Calculated properties

Task: estimate the HSE06 hybrid DFT result for ZrAuGe2 [P4/mmm].
Answer: average vF 8.199 10⁵ m/s